DFT results

SrRu2O6 (P-31m) by PBEsol+DMFT → largest lasting moment of a d shell in the paramagnet 0.812 μB, largest instantaneous moment of a d shell 1.862 μB
HfV2WN2 (P4mm) by PBEsol+DMFT → largest lasting moment of a d shell in the paramagnet 0.332 μB, largest instantaneous moment of a d shell 1.888 μB, mass enhancement of the quasiparticles 1.252
IrPd2AgO6 (R3) by PBEsol+DMFT → largest lasting moment of a d shell in the paramagnet 0.237 μB, largest instantaneous moment of a d shell 1.163 μB, mass enhancement of the quasiparticles 1.103
RuNi4 (Immm), (010) facet, 3.5 Å slab by PBEsol+DMFT → largest lasting moment of a d shell in the paramagnet 0.409 μB, largest instantaneous moment of a d shell 1.625 μB, mass enhancement of the quasiparticles 2.298
Pd5BiSe2 (I4/mmm), sheet, N = 3 layers by PBEsol+DMFT → largest lasting moment of a d shell in the paramagnet 0.035 μB, largest instantaneous moment of a d shell 0.776 μB, mass enhancement of the quasiparticles 1.052
IrCoGe2 (Fm-3m), (110) facet, 8.5 Å slab by PBEsol+DMFT → largest lasting moment of a d shell in the paramagnet 0.637 μB, largest instantaneous moment of a d shell 1.531 μB, mass enhancement of the quasiparticles 1.847
NiAl2O4 (nickel aluminum oxide) (Fd-3m) by PBEsol+DMFT → largest lasting moment of a d shell in the paramagnet 1.903 μB, largest instantaneous moment of a d shell 1.930 μB
L12 trinickel aluminide, point defect Fe_Al, 12.5% Fe substitution by PBEsol+DMFT → largest lasting moment of a d shell in the paramagnet 2.609 μB, largest instantaneous moment of a d shell 2.827 μB
MnCo2Sn (Fm-3m) by PBEsol+DMFT → largest lasting moment of a d shell in the paramagnet 3.513 μB, largest instantaneous moment of a d shell 3.669 μB
Ni6Co2CuIn6 (R-3) by PBEsol+DMFT → largest lasting moment of a d shell in the paramagnet 1.760 μB, largest instantaneous moment of a d shell 1.924 μB
ordered Cd0.5Zn0.5S0.75Se0.25 (Fmm2), point defect Cu_Zn, 25% Cu substitution by PBEsol+DMFT → largest lasting moment of a d shell in the paramagnet 0.009 μB, largest instantaneous moment of a d shell 0.224 μB
ScRhAu2 (I-4m2), (100) surface, 8.1 Å film by PBEsol+DMFT → largest lasting moment of a d shell in the paramagnet 0.073 μB, largest instantaneous moment of a d shell 1.149 μB, mass enhancement of the quasiparticles 1.061
LaRuRhSiP (C2) by PBEsol+DMFT → largest lasting moment of a d shell in the paramagnet 0.055 μB, largest instantaneous moment of a d shell 1.449 μB, mass enhancement of the quasiparticles 1.060
CrSnS2 (P-1), point defect N_S, 1 out of 16 by PBEsol+DMFT → largest lasting moment of a d shell in the paramagnet 2.105 μB, largest instantaneous moment of a d shell 2.649 μB
V3PtN (C2/m) by PBEsol+DMFT → largest lasting moment of a d shell in the paramagnet 0.335 μB, largest instantaneous moment of a d shell 1.931 μB, mass enhancement of the quasiparticles 1.325
Nb3V2C2N3 (P3m1), point defect Ta_Nb (site 1 of 3), 1 out of 12 by PBEsol+DMFT → largest lasting moment of a d shell in the paramagnet 0.242 μB, largest instantaneous moment of a d shell 1.736 μB
Mg15PdC8 (F-43m) by PBEsol+DMFT → largest lasting moment of a d shell in the paramagnet 0.041 μB, largest instantaneous moment of a d shell 0.555 μB
Cr4ZnC2P (P-6m2), point defect In_Zn, 1 out of 4 by PBEsol+DMFT → largest lasting moment of a d shell in the paramagnet 0.813 μB, largest instantaneous moment of a d shell 2.175 μB
A15 V3Au (Pm-3n), Fe substituting for Au, 1 in 8 by PBEsol+DMFT → largest lasting moment of a d shell in the paramagnet 0.545 μB, largest instantaneous moment of a d shell 2.002 μB
NiAlS2 (I-42d) by PBEsol+DMFT → largest lasting moment of a d shell in the paramagnet 0.905 μB, largest instantaneous moment of a d shell 1.038 μB
MnIr2Al4, (0001) film, slab thickness of about 13 Å, indexed in the ordered cell, Al atoms nearest the surface replaced with Ga by PBEsol+DMFT → largest lasting moment of a d shell in the paramagnet 3.116 μB, largest instantaneous moment of a d shell 3.335 μB
MnCo2Ge (Fm-3m), point defect In_Ge, 1 out of 8 by PBEsol+DMFT → largest lasting moment of a d shell in the paramagnet 3.443 μB, largest instantaneous moment of a d shell 3.615 μB
MoAl12 (Im-3), W substituting for Mo, 1 in 4 by PBEsol+DMFT → largest lasting moment of a d shell in the paramagnet 0.072 μB, largest instantaneous moment of a d shell 1.690 μB
Ni2Ge3O8 (C2/m), (100) facet, 14.1 Å slab by PBEsol+DMFT → largest lasting moment of a d shell in the paramagnet 1.897 μB, largest instantaneous moment of a d shell 1.929 μB
Co2HfSi2 (I4/mmm), point defect Ge_Co, 1 out of 10 by PBEsol+DMFT → largest lasting moment of a d shell in the paramagnet 0.158 μB, largest instantaneous moment of a d shell 1.347 μB
Ni5Cu (P4/mmm), (101) facet, 4.8 Å slab by PBEsol+DMFT → largest lasting moment of a d shell in the paramagnet 0.727 μB, largest instantaneous moment of a d shell 1.037 μB, mass enhancement of the quasiparticles 4.215
full-Heusler MnCo2Al, (110) facet, 6.0 Å slab by PBEsol+DMFT → largest lasting moment of a d shell in the paramagnet 3.481 μB, largest instantaneous moment of a d shell 3.651 μB
Rh3Pt (I4/mmm) by PBEsol+DMFT → largest lasting moment of a d shell in the paramagnet 0.159 μB, largest instantaneous moment of a d shell 1.317 μB
LaRhNiGa2 (P4/nmm), (100) facet, 8.5 Å slab by PBEsol+DMFT → largest lasting moment of a d shell in the paramagnet 0.068 μB, largest instantaneous moment of a d shell 1.181 μB, mass enhancement of the quasiparticles 1.114
CoSn2 (cobalt distannide) (I4/mcm), point defect Ta_Sn, 1 out of 16 by PBEsol+DMFT → largest lasting moment of a d shell in the paramagnet 0.169 μB, largest instantaneous moment of a d shell 1.390 μB
Cu3Au-type CrPt3, point defect Co_Pt, 1 out of 24 by PBEsol+DMFT → largest lasting moment of a d shell in the paramagnet 3.437 μB, largest instantaneous moment of a d shell 3.700 μB
rock-salt lead(II) telluride (Fm-3m), point defect Mn_Pb, 1 out of 16 by PBEsol+DMFT → largest lasting moment of a d shell in the paramagnet 4.850 μB, largest instantaneous moment of a d shell 4.866 μB